Sc$_2$GaAs (101) (Cmcm) was studied in r²SCAN+rVV10, where its surface energy per unit area equals 1.17 J/m^2.
LiNbO3-type MgTiO3 (R3c) was studied in r²SCAN, where its magnetic moment per atom equals 0.00 μB/atom.
C2Te2F6 (P21/c) was studied in r²SCAN+rVV10, where its E$_f$ equals -1.29 eV atom⁻¹.
InAlN2 (Pmc21) was studied in evGW0, where its calculated bandgap equals 2.94 eV. When Al0.5In0.5N (alloy, wurtzite, P63mc) is measured, the optical gap is 2.56 eV (film, sputtered on sapphire, degenerate n-type 10^20-10^21 cm-3, Burstein-Moss shifted).
Within HSE06, as a correction to r²SCAN+rVV10, chalcopyrite silver indium ditelluride (110) is found to have an IP (HSE06, most stable facet) of 5.41 eV and an electron affinity χ calculated with HSE06 of 4.29 eV.
Within r²SCAN+rVV10, LiSnTe$_2$ (0001) (R$\bar{3}$m) is found to have a work function φ of 3.70 eV.
Within r²SCAN, Ca3N2 (R-3c) is found to have an E$_f$ of -0.94 eV atom⁻¹. Experiment gives Ca3N2 (Ia-3) a formation enthalpy of -439.6 kJ/mol (298 K).
Ba$_8$Zn$_7$Rh(CO$_3$)$_8$F$_{16}$ (Pm) was studied in r²SCAN, where its average volume per atom equals 12.6 Å^3/atom.